Calculated properties

| formula | space group | system | method | remark | result |
|---|---|---|---|---|---|
| HfPdAgIn(110) surface | F-43m | 4.7 Å film | r2SCAN | - | average distance from each atom to its closest neighbor 2.764 Å; film thickness (nucleus to nucleus) 3.330 Å; shortest interatomic distance 2.624 Å |
| LaAu3Ge(010) surface | Cm | 6.5 Å film | PBEsol | - | average distance from each atom to its closest neighbor 2.621 Å; film thickness (nucleus to nucleus) 4.719 Å; shortest interatomic distance 2.512 Å |
| CoCu3(010) surface | C2/m | 7.4 Å film | r2SCAN | - | average distance from each atom to its closest neighbor 2.428 Å; film thickness (nucleus to nucleus) 6.120 Å; shortest interatomic distance 2.320 Å |
| Ca2MoN3(001) surface | P-1 | 11.8 Å film | HSE06 | - | average distance from each atom to its closest neighbor 2.012 Å; film thickness (nucleus to nucleus) 10.86 Å; shortest interatomic distance 1.763 Å |
| ZrTi4(001) surface | I4/m | 8.3 Å film | r2SCAN | - | average distance from each atom to its closest neighbor 2.769 Å; film thickness (nucleus to nucleus) 6.406 Å; shortest interatomic distance 2.737 Å |
| MnSn2O2Cl2 | C2/m | free-standing 2D crystal, 2 layers | r2SCAN+rVV10 | not the ground state | average distance from each atom to its closest neighbor 2.249 Å; separation of the outermost nuclei along the surface normal 10.03 Å; average spacing between neighboring layers 6.475 Å |
| WMoS2Se2 | P2/m | free-standing 2D crystal, 2 layers | HSE06+D3 | - | average distance from each atom to its closest neighbor 2.428 Å; separation of the outermost nuclei along the surface normal 9.614 Å; average spacing between neighboring layers 6.344 Å |
| Sc5Al3(110) surface | P4/mmm | 4.4 Å film | r2SCAN | - | average distance from each atom to its closest neighbor 2.855 Å; film thickness (nucleus to nucleus) 2.708 Å; shortest interatomic distance 2.827 Å |
| RaN2(010) surface | C2/c | 4.5 Å film | r2SCAN | - | average distance from each atom to its closest neighbor 1.751 Å; film thickness (nucleus to nucleus) 2.856 Å; shortest interatomic distance 1.229 Å |
| InGa2P3(100) surface | C2/m | 6.0 Å film | HSE06 | - | average distance from each atom to its closest neighbor 2.332 Å; film thickness (nucleus to nucleus) 4.889 Å; shortest interatomic distance 2.219 Å |
| In4AlP2Sb3(010) surface | Imm2 | 8.8 Å film | HSE06 | - | average distance from each atom to its closest neighbor 2.638 Å; film thickness (nucleus to nucleus) 7.714 Å; shortest interatomic distance 2.457 Å |
| BaMgAg | Pnma | (001) surface, 17.9 Å film | r2SCAN | - | average distance from each atom to its closest neighbor 3.015 Å; film thickness (nucleus to nucleus) 17.66 Å; shortest interatomic distance 2.766 Å |